Computed values

* iPrOH adsorbed on hydroxylated hexagonal La2O3(0001), with 10.0 OH per nm², adsorbed as the whole molecule, 0.83 per square nanometre: RPBE-D3//r2SCAN+rVV10 (remark: not checked against measurements; one of several forms of this termination; the surface is metastable, as it has a lower form) adsorption energy (negative if bound) -0.98 eV
* diamond cubic Si (space group Fd-3m), interstitial Ru, charge +1, spin 1/2, about D2d symmetry, nucleus: Si with 4 Si at 2.35 to 2.36 Å, 4.53 Å from the atom with the most spin, mean of 4 alike: r2SCAN on HSE06 geometries (remark: the isotropic part lacks core polarization) isotropic ²⁹Si hyperfine coupling a -20.2 MHz, axial ²⁹Si hyperfine coupling b (A∥ = a + 2b) -2.25 MHz
* O at the Σ5 (310)[001] symmetric tilt grain boundary in fcc Cu, with 1.24 solute atoms per square nanometre: DFT-PBEsol (remark: the same calculation in r2SCAN missed its lab check) segregation energy from its most stable site in bulk Cu (negative if bound) (most stable site) -1.04 eV
* Ru(0001)-(2×2) with 0.25 ML of O in hcp sites, Cl atom (bonded to Si; one of 3 alike) of intact adsorbed Si2Cl6, surface concentration Γ = 0.99 nm⁻²: r2SCAN+rVV10 (remark: at best metastable, as a reacted form is lower) bond length Cl-Si 2.04 Å, height above the adsorbate-free surface's top heavy atom 3.5 Å
* free pair of neutral selenium and hafnium atoms, lowest-energy state found, zero impact parameter, as a function of c.m. collision energy: scalar-relativistic r2SCAN (remark: not checked against measurements; lacks spin-orbit coupling, which matters here) distance of closest approach (at 1 eV) 1.777 Å, distance of closest approach (at 3 eV) 1.726 Å, distance of closest approach (at 10 eV) 1.603 Å, distance of closest approach (at 30 eV) 1.414 Å, distance of closest approach (at 100 eV) 1.143 Å, distance of closest approach (at 300 eV) 0.903 Å
* amorphous mixed oxide of indium, gallium and zinc in the atomic proportions 2:1:1, O atom (bonded to 3 In; 2.94 Å from the defect) at an O vacancy holding two H (charge +2; as one H on metal and a hydroxyl; the missing O was bonded to 3 In; nearest metals In at 1.9 Å, In at 2.1 Å, In at 2.3 Å, In at 3.1 Å and Ga at 3.3 Å): HSE06 on r2SCAN geometries (remark: such values missed their lab check; a learned potential made the glass) quadrupole coupling C_Q of ¹⁷O 5.64 MHz
* gas-phase reaction MoOF4 + Si(NH2)4 → Mo(OSi(NH2)3)(NH2)F4, second reactant: a molecular model of an amino group; surface modeled: silicon nitride: ωB97X-D3(BJ) Hirshfeld charge on the Mo in the first reactant 1.13 e, Si-N distance (reacting bond in the second reactant) 1.72 Å, Si-N Mayer bond order (reacting bond in the second reactant) 1.18, Hirshfeld charge on the Si in the second reactant 0.46 e
* non-crystalline Hf2Si2O5N2, reaction Si-N + NH3 → Si-NH2 + H-N of one molecule with one Si-N bond, one representative bond, length 1.69 Å, reacting Si center with 2 O and 2 N neighbors, departing N with 3 Si at 120° and 151° relative to the bond: r2SCAN on r2SCAN+rVV10 geometries (remark: not checked against measurements; a learned potential made the glass; other bonds change too; the search is unsure in glasses with a metal) energy of the molecule beside the bond before it reacts (relative to the free gas and the empty glass) -1.32 eV
* an adlayer of N(CH3)3 on Pt(111), 1.29 nm² cell: rev-vdW-DF2 work function (0.8 per nm²) 4.79 eV, mean Bader charge per adsorbate (0.8 per nm²) 0.27 e, work function (1.6 per nm²) 4.03 eV, mean Bader charge per adsorbate (1.6 per nm²) 0.22 e, work function (2.3 per nm²) 3.53 eV, mean Bader charge per adsorbate (2.3 per nm²) 0.18 e
* cristobalite-like GeSe2 (space group I-42d, No. 122), N at the Se position (NSe): DD-RSH-CAM (remark: a lower state may be missing; this method missed its lab check) transition level above valence band (0/-1) 0.90 eV, transition level below conduction band (0/-1) 1.98 eV
* gas-phase dissociative ionization e⁻ + Si(iPr)F2 → SiF2⁺ + iPr + 2 e⁻: r2SCAN-D4//ωB97X-D3(BJ) (remark: not checked against measurements) thermochemical threshold energy at 0 K 12.01 eV
* amorphous Si3N4 with 4.3×10¹⁴ cm⁻² NH2 and 4.3×10¹⁴ cm⁻² NH, reaction N-H* + HfI4 → N-HfI3* + HI at a full inhibitor layer of acetylacetone (enol) (bound by Hacac + NH2* → C5H7O2* + NH3; 3.4 per nm²), less one molecule per cell,, 1.16 nm² surface unit cell: HSE06-D3(BJ)//r2SCAN+rVV10 (remark: not checked against measurements; from a constrained structure, not a true saddle; its edge-sharing tetrahedra may be unusually reactive; one patch of a glass that a learned potential made; the slab has a lower form) transition-state energy (relative to the separated reactants) 0.85 eV, activation barrier (from the adsorbed state) 2.63 eV, shift of the transition-state energy by the inhibitor (inhibited less uninhibited surface, each at its best site) 2.67 eV
* Si–C scission (cluster: Si(OSiH3)3-CH3, model for: low-k SiCOH, etchant: aq. F⁻), 1 M etchant, 3 more waters treated explicitly, associative channel: PBE0-D3(BJ)/SMD//B3LYP-D4 (remark: this method missed its lab check; the change with temperature is unreliable; B3LYP-D4 and ωB97M-V disagree, so the saddle may be misplaced) log10 of the Eyring rate per bond in s⁻¹ (80 °C, 1 mol/L of etchant) -18.0
* excess carbon atom in a-TaN, in one cell, at the most stable site, with nearby atoms Ta 2.07, Ta 2.08, Ta 2.10, Ta 2.16, Ta 2.22 Å away: DFT (r2SCAN) (remark: a learned potential made the glass) Bader charge of C -1.69 e, rough partial volume of C 5.6 Å³, largest displacement of a host atom (one of N) 0.25 Å
* amorphous InGaZnO4 of low density (4.75 g/cm³), O atom (bonded to 2 In and 1 Ga; 2.83 Å from the defect) at an O vacancy holding one H (charge +1; as H on metal; the missing O was bonded to 3 In; nearest metals In at 1.9 Å, In at 2.1 Å, In at 2.1 Å, Zn at 3.2 Å and Zn at 3.4 Å): DFT (r2SCAN) (remark: such values missed their lab check; a learned potential made the glass) quadrupole coupling C_Q of ¹⁷O 2.98 MHz, field-gradient asymmetry η 0.74
* 2-atom ruthenium nucleus on the clean MgO(100) surface, lowest-energy isomer identified, without surface reaction: HSE06+D3(BJ)//r2SCAN+rVV10 (remark: the same calculation in r2SCAN+rVV10 missed its lab check) binding energy per atom against isolated adatoms (positive if bound) 1.06 eV, energy to detach one atom as an isolated adatom 2.13 eV, binding energy per atom against free atoms (positive if bound) 2.36 eV
* Ti(CH3)I3* + H* → TiI3* + CH4* on γ-TiAl(110) (Al termination): rev-vdW-DF2 (remark: this method missed its lab check) activation barrier from the separately adsorbed reactants 1.52 eV
* Br-doped 2H-WS2 (P63/mmc, 6.25% of S sites substituted, 2.3×10²¹ cm⁻³), bulk layered compound, periodic impurities in the neutral charge state, lattice vectors from r2SCAN+rVV10 before doping, SOC off: r2SCAN on r2SCAN+rVV10 geometries (remark: not checked against measurements; one dopant per cell can't show mixed charge states) number of free electrons per dopant 1
* CH3CH2CH3* → CH3CH2CH2* + H* on Ni/Si-terminated NiSi(111): harmonic transition-state theory on r2SCAN+rVV10//rev-vdW-DF2 (remark: the same calculation in rev-vdW-DF2 missed its lab check on barriers) log10 of the forward rate constant in s⁻¹ (200 °C) 2.1, log10 of the forward rate constant in s⁻¹ (300 °C) 3.8, log10 of the forward rate constant in s⁻¹ (400 °C) 5.0, log10 of the backward rate constant in s⁻¹ (300 °C, per site at unit coverages) -5.1, log10 of the reaction probability per collision from the gas (300 °C) -8.3
* W-for-Si substitution at the (011) twin boundary of C54-TiSi2, 3.53 solute atoms nm⁻², cell setting with a shortest and c longest: r2SCAN + Landauer transport (remark: this method missed its lab check on pure metals' clean boundaries; may not be converged) specific resistance added to the clean boundary's 0.829 fΩ m², specific resistance 1.66 fΩ m², mean electron reflection probability 50.3 %, Landauer conductance per area 0.3039 ×10¹⁵ S/m²
* amorphous In-Ga-Zn oxide (In:Ga:Zn = 1:3:6), O atom (neighbours Ga at 1.83 Å (which has 3 O), Zn at 2.04 Å (4 O), Zn at 2.12 Å (4 O), Zn at 2.21 Å (3 O); 2.49 Å from the defect) at an O vacancy (charge 0; the missing O was bonded to 1 Ga and 3 Zn; nearest metals Zn at 1.4 Å, Zn at 1.6 Å, Zn at 2.0 Å, Ga at 2.5 Å and Zn at 2.9 Å): HSE06 ΔSCF on r2SCAN geometries (remark: not checked against measurements; a learned potential made the glass) core-level O 1s binding-energy shift (relative to its element's mean in the defect-free film) 0.32 eV
* amorphous In-Ga oxide (In:Ga = 3:1), O atom (bonded to 1 In and 2 Ga; 2.84 Å from the defect) at an O vacancy holding one H (charge -1; as H on metal; the missing O was bonded to 3 In and 1 Ga; nearest metals Ga at 1.3 Å, In at 1.7 Å, In at 2.6 Å, In at 2.6 Å and In at 3.7 Å): DFT (r2SCAN) (remark: not checked against measurements; a learned potential made the glass; metals trap two of the electrons, and in HSE06 such forms are almost never as stable as charge +1; without the cell's charged background, about 0.2 eV higher per unit of positive charge; with the core hole its sign may differ) initial-state O 1s binding-energy shift (relative to its element's mean in the defect-free film) 0.28 eV, initial-state O 1s binding-energy shift (relative to the same atom without the defect) -0.06 eV
* ZrCp(NMe2)3 adsorbed on amorphous SiO2 with 4.1 Si-CH3 per nm², coverage 0.69 per nm², intact: r2SCAN+rVV10 (remark: one small patch, and a learned potential made the glass) deformation energy of the surface 0.01 eV, deformation energy of the adsorbate 0.05 eV, interaction energy of the deformed adsorbate and surface -0.83 eV, nonlocal dispersion term of the adsorption energy -0.58 eV
* calcium- and titanium-codoped wurtzite GaN, with 8.33% and 8.33% of cation sites occupied, respectively, relaxed lattice parameters and positions (zero stress), one Ga40Ca4Ti4N48 SQS, no configurational averaging: r2SCAN+rVV10 (remark: this method missed its lab check) optical permittivity perpendicular to c 5.77, optical permittivity along c 6.01
* the gas-phase ion-pair formation e⁻ + TaOCl → TaCl⁺ + O⁻ + e⁻: B2GP-PLYP-D3(BJ)//ωB97X-D3(BJ) (remark: not checked against measurements; a ground state's spin is unsure; lacks the spin-orbit correction) thermochemical threshold energy at 0 K 14.11 eV
* alpha-GaN, Fe-vacancy pair (FeGa–VGa), charge -2, spin 3, about C1 symmetry, nucleus: Ga with 4 N at 1.92 to 1.96 Å, 4.5 Å from the atom with the most spin: PBEsol on HSE06 geometries (remark: not a gapped ground state in this method) quadrupole coupling eQVzz/h of ⁶⁹Ga 12.9 MHz, net spin on the atom (in its Voronoi cell) -0.001 electrons
* 3C-SiC (F-43m) with P on 6.25% of the Si sites (3.0×10²¹ cm⁻³), periodic array of neutral dopants, at the undoped r2SCAN lattice, no spin-orbit coupling: DFT (r2SCAN) (remark: not checked against measurements) shift of the valence band edge on doping (aligned at the host's cores) -0.100 eV, spectral weight kept by the valence band edge 98 %, share of the valence band edge on P 1.7 %, shift of the conduction band edge on doping (aligned at the host's cores) -0.105 eV, spectral weight kept by the conduction band edge 99 %, share of the conduction band edge on P 7.8 %
* breaking of the Sc-O bond in a cluster model of Sc2O3, Sc(OH)F(H2O)-OSc(OH)2(H2O), on reaction with OH⁻ in the aqueous phase, 3 extra explicit H2O, [etchant] = 1 M, hydrolysis pathway: ωB97M-V/SMD//B3LYP-D4 (remark: this method missed its lab check; includes the metal's uptake of water; the metal may hold too few waters; forms with a further bridge, which can be much lower, were left out) Gibbs energy of the reactant complex relative to the separated reactants (25 °C) -97.7 kJ/mol, Gibbs energy of the transition state relative to the separated reactants (Sc-O breaks, 25 °C) -50.9 kJ/mol, Gibbs energy of the product complex relative to the separated reactants (25 °C) -57.6 kJ/mol
* Pca2₁ Hf0.5Zr0.5O2 with 3.12% Ge on the cation sites, zero stress, single Zr16Hf15GeO64 SQS cell, homogeneous polarization switching with polar and spacer layers interchanged: DFT (r2SCAN) (remark: not checked against measurements; another path to the same state is lower) switching barrier 51.5 meV per formula unit
* CuAl2 (space group I4/mcm), Sn migration by the vacancy mechanism, on Al's site, paired with a vacancy of Al: optB86b-vdW on r2SCAN geometries (remark: not checked against measurements; an upper bound; activation energies built on it missed their lab check) migration barrier (within the (110) plane) 0.74 eV, upper bound on the migration barrier (in all three dimensions) 0.97 eV, top of the highest hop in which the guest moves (above the lowest guest-vacancy pair) 0.62 eV
* Si(001)-(2×1)-Cl surface, one Ge atom located just below the surface reaction site, reaction SiCl2(g) + Cl* → SiCl3* (insertion in a surface bond) at a surface Si atom, surface cell area 2.36 nm²: RPBE//r2SCAN+rVV10 (remark: not checked against measurements) adsorption energy before reaction (negative if bound) 0.15 eV, reaction energy (from the separated reactants to the product) -0.31 eV
* amorphous mixed oxide of indium, gallium and zinc in the atomic proportions 1:4:1, O atom (bonded to 2 In and 2 Ga; 3.65 Å from the defect) at interstitial H (charge +1; as a hydroxyl; nearest metals In at 2.5 Å, In at 2.7 Å, Ga at 3.0 Å, In at 3.2 Å and In at 3.3 Å): DFT (r2SCAN) (remark: not checked against measurements; a learned potential made the glass; without the cell's charged background, about 0.2 eV higher per unit of positive charge; with the core hole its sign may differ) initial-state O 1s binding-energy shift (relative to its element's mean in the defect-free film) 0.70 eV, initial-state O 1s binding-energy shift (relative to the same atom without the defect) 0.14 eV